{"formula": "3R-MoS2", "sg": "R3m", "lab value": "density 5.0098 g/cm³ (3R, single crystal)", "xc": "rev-vdW-DF2", "theoretical density [g/cm³]": 4.96, "decomposition energy (negative if stable) [meV per atom]": -291}
{"formula": "Be3TeSe2", "sg": "I-4m2", "xc": "r2SCAN+rVV10", "theoretical density [g/cm³]": 4.60, "E_coh [eV per atom]": 4.01}
{"formula": "germanium ditelluride", "sg": "P3m1", "xc": "r2SCAN+D4", "theoretical density [g/cm³]": 6.10, "decomposition energy (negative if stable) [meV per atom]": 45}
{"formula": "Sn6As4OS", "sg": "Cm", "xc": "r²SCAN", "theoretical density [g/cm³]": 6.18, "E_coh [eV per atom]": 3.30, "density of states at the Fermi level [per eV per atom]": 0.37}
{"formula": "LiMn2Si", "sg": "F-43m", "xc": "r²SCAN", "theoretical density [g/cm³]": 4.75, "decomposition energy (negative if stable) [meV per atom]": 55, "E_coh [eV per atom]": 3.42, "density of states at the Fermi level [per eV per atom]": 0.37}
{"formula": "ZnGa2GeN4", "sg": "I-42m", "xc": "r²SCAN", "theoretical density [g/cm³]": 6.10, "decomposition energy (negative if stable) [meV per atom]": 6, "E_coh [eV per atom]": 4.26}
{"formula": "Pt12In12Ge16H", "sg": "P4/mmm", "case": "no spin", "xc": "r²SCAN", "theoretical density [g/cm³]": 10.54, "E_coh [eV per atom]": 4.25, "density of states at the Fermi level [per eV per atom]": 0.282}
{"formula": "Ta12HgGa3SnC8", "sg": "P3m1", "xc": "r²SCAN", "theoretical density [g/cm³]": 13.48, "decomposition energy (negative if stable) [meV per atom]": 35, "E_coh [eV per atom]": 7.31, "density of states at the Fermi level [per eV per atom]": 0.22}